Calculated properties

formula & case & theory & remark & result \\
\hline
hcp Lu(10-10) deposited on tetragonal Sn(101) & - & r2SCAN+rVV10 & - & work of separation W$_{sep}$ 2.55 J/m^2; shortest interfacial contact distance 3.00 Å; work function of Lu minus that of Sn -0.56 eV \\
Mg in Al at 850 K & - & DFT (r2SCAN) & - & ΔG$_{seg}$ (bulk → GB) -0.316 eV; segregation energy at the most favorable site -0.421 eV; change in crystal volume due to one solute atom 5.551 Å3 \\
SiO$_{2}$(101) (P4$_{1}$2$_{1}$2)/hexagonal MoS$_{2}$(0001) stack & - & r2SCAN+rVV10 with HSE06 band edges & - & E$_{v}$(SiO$_{2}$) - E$_{v}$(MoS$_{2}$) -3.77 eV; E$_{c}$(SiO$_{2}$) - E$_{c}$(MoS$_{2}$) 2.34 eV \\
cubic FeNi$_{3}$(110) deposited on wolframite NiWO$_{4}$(120) & - & r2SCAN+rVV10 & - & shortest interfacial contact distance 1.87 Å; interfacial dipole energy -1.16 eV \\
RhIn on GaP(001) & - & DFT (r2SCAN) & - & interfacial energy per unit area (γ$_{int}$) 0.88 J/m^2 \\
amorphous HfO$_{2}$/crystalline TiW interface, interfacial oxygen 4.5 nm⁻² & - & r2SCAN with HSE06 band edges & a learned potential made the glass; doubtful & Schottky barrier Φ$_{p}$ 4.25 eV \\
amorphous HfO$_{2}$/largely disordered Cd interface, interfacial oxygen 4.5 nm⁻² & - & DFT (r2SCAN) & a learned potential made the glass & separated-electrode WF 4.809 eV \\
amorphous Hf$_{0.8}$Zr$_{0.2}$O$_{2}$/ML MoTe$_{2}$ & - & r2SCAN with hybrid band edges & a learned potential made the glass; this method failed its lab check & E$_{c}$(Hf$_{0.8}$Zr$_{0.2}$O$_{2}$) - E$_{c}$(MoTe$_{2}$) 1.819 eV; E$_{v}$(MoTe$_{2}$) - E$_{v}$(Hf$_{0.8}$Zr$_{0.2}$O$_{2}$) 2.875 eV \\
ZrN–ZnO(000-1) interface & - & DFT (r2SCAN) & - & interfacial energy per unit area (γ$_{int}$) -1.97 J/m^2 \\
cubic HfRu(110)/cubic CdTe(110) interface & - & r2SCAN+rVV10 with HSE06 band edges & this method failed a lab check: a barrier's change between two metals on one substrate & Schottky barrier Φ$_{n}$ -0.29 eV; Schottky barrier Φ$_{p}$ 1.58 eV \\
Co(0001) on KBr(110) (rock salt structure) & - & r2SCAN+rVV10 & this method failed a lab check: a work of adhesion's change between two substrates & work of separation W$_{sep}$ 0.54 J/m^2; effective work of adhesion min(W$_{sep}$, 2γ_metal) 0.54 J/m^2; wetting angle θ 142 deg \\
R-3m Ba3Nb2O8(01-12) on P-4m2 InGaAs2(100) [zincblende (110)] & - & r2SCAN+rVV10 & - & work of separation W$_{sep}$ 0.94 J/m^2; shortest interfacial contact distance 2.21 Å; interfacial dipole energy -1.57 eV \\
VIr$_{3}$–SiGe(110) interface & - & DFT (r2SCAN) & - & interfacial energy per unit area (γ$_{int}$) 0.22 J/m^2 \\
substitutional Mg on the Ge site at the GaAs/Ge(110) interface & 1.46×10¹⁴ atoms/cm² & DFT (r2SCAN) & - & energy with respect to the main interfacial site when replacing Ge in the germanium interior 0.39 eV; E(Ge site, 4th atomic layer of Ge) − E(main interface site) 0.38 eV; solute energy relative to the main interface site (Ge site, second atomic layer on the Ge side) 0.34 eV; site energy w.r.t. the main interface site (substitutional, 1st Ge atomic layer) 0.00 eV \\
Ni$_{2}$In$_{3}$–Ge(110) interface & - & r2SCAN with HSE06 band edges & this method failed its lab check & Schottky barrier Φ$_{n}$ 0.68 eV; Schottky barrier Φ$_{p}$ -0.03 eV \\
tetragonal CdSnAs$_{2}$(101) deposited on tetragonal AgInSe$_{2}$(101), fit 2 & - & r2SCAN+rVV10 & - & ideal work of separation 0.67 J/m^2; shortest interfacial contact distance 2.57 Å; dipole at the interface -0.09 eV \\